Q: What does r2SCAN+U+rVV10 give for Cl6CsIn2Ti in C2/m?
A: The n-type DOS effective mass is 10 m_0, the 300 K effective density of conduction-band states NC is 8.4e+20 cm^-3, the energy difference from the first conduction band to the next with the same spin is 0.00 eV, the valence-band hole effective mass is 4.3 m_0, the hole density-of-states effective mass is 5.9 m_0 and the 300 K effective density of valence-band states NV is 3.6e+20 cm^-3.

Task: estimate the r2SCAN result for Al2Pd8Sc in Immm.
Answer: volume 15.3 Å^3/atom

Task: estimate the r2SCAN result for AlV5 in Cmmm.
Answer: V 3d electron count per atom (filled states) 3.9, barycentre of the filled part of the V 3d band referenced to the Fermi energy -1.68 eV, Al 3p electron count per atom (filled states) 2.6 and barycentre of the filled part of the Al 3p band referenced to the Fermi energy -2.85 eV

Task: estimate the r2SCAN+U result for manganese tetrafluoride in I41md.
Answer: m(Mn) 2.38 μ_B

Task: estimate the r2SCAN+rVV10 result for Ta3Te2Se4 in P3m1.
Answer: plasma frequency ωp 1.76 eV, rms Fermi velocity ⟨v_F²⟩^(1/2) 2.67 ×10⁵ m/s, figure of merit ρ0λ 45.9 ×10⁻¹⁶ Ω m², lowest free-carrier plasma energy 0.08 eV, ωp,max 2.15 eV and ρλ along the most favorable axis 30.6 ×10⁻¹⁶ Ω m²

Q: What does HSE06 give for elpasolite Cl6Cs2KSc?
A: The theoretical Eg^dir is 5.70 eV and the theoretical band gap including spin-orbit coupling is 5.68 eV.

Q: What does r2SCAN give for Rh3CuAl2 in P4/mmm?
A: The B0 is 212 GPa.

Task: estimate the r2SCAN+rVV10 result for La5STe4 in I4/mmm.
Answer: ⟨V_Bader⟩(La) 24.7 Å³, ⟨V_Bader⟩(Te) 41.4 Å³ and ⟨V_Bader⟩(S) 32.0 Å³

Task: estimate the r2SCAN result for BiCa2O6Ta in Cmc21.
Answer: ΔHf -2.76 eV/atom

Task: estimate the r2SCAN result for CeGeOZn in P4/nmm.
Answer: bare intraband plasma frequency ħω_p 1.17 eV, smallest eigenvalue of the unscreened plasma frequency tensor 0.39 eV, lowest plasmon energy 14.34 eV, −ε1/ε2 at 633 nm 0.31, αs (opaque sample) 50 % and visible transmittance T_vis at a film thickness of 10 nm 47 %

Q: What does r2SCAN+U give for Co3Mn3Ti2O16 in Cm?
A: The mean Bader effective charge QB of Co is 1.68 e, the mean Bader effective charge QB of Mn is 2.00 e, the mean Bader effective charge QB of Ti is 2.40 e and the mean Bader effective charge QB of O is -0.99 e.

Q: What does r2SCAN+rVV10 give for C11H11CdN3O8 in P-1?
A: The elastic stiffness constant C24 is 3.2 GPa, the elastic stiffness constant C25 is -2.9 GPa, the elastic stiffness constant C26 is -11.6 GPa, the elastic stiffness constant C34 is 8.1 GPa, the elastic stiffness constant C35 is -7.3 GPa and the elastic stiffness constant C36 is -6.0 GPa.